Formula  Theory  Remark  Result
a single Bi adatom on Cu(111)  DFT (PBEsol)  the same calculation in r2SCAN+rVV10 missed its lab check on barriers  lowest hopping diffusion barrier 0.033 eV
single Ni adatom on a pseudomorphic Ni overlayer one atomic layer thick on Ru(0001)  r2SCAN+rVV10  not checked against measurements; it's partly embedded in the top layer; the added element's arrangement is assumed  lowest hopping diffusion barrier 0.312 eV; activation energy for adatom exchange with a surface atom 0.313 eV